Simulation summary

Br–H bond scission in adsorbed HBr on Mo(110) with a Br precoverage of 3.6 × 10^14 cm⁻², 1.12 nm² of surface per periodic cell
functional: RPBE//rev-vdW-DF2
remark: the saddle is mainly another motion than the bond's breaking
ETS − E(separately adsorbed products): 2.29 eV